interstitial H near the interface of amorphous Al2O3 on SnO(001), 0.2 Å into SnO off interface 1, relaxed to 1 O bond(s) at charge +1 and to 1 Sn bond(s) at charge -1 / HSE06+D3(BJ) (remark: one site in one model; shallow levels aren't counted) / stable charge state q for E_F anywhere in the SnO band gap 1 e